Computed values

[GGA-PBEsol] tetragonal Cr1 O12 W3 in P4mm, P = 4 GPa (remark: doubtful): calculated band gap = 0.00 eV
[r²SCAN] Ta5NbN3 in Cm, +2% biaxial strain in the (001) plane: density of states within about 0.2 eV of the Fermi level = 0.344 states/eV per atom, energy relative to the unstrained cell = 15.17 meV/atom, mean in-plane stress, positive in tension = 9.393 GPa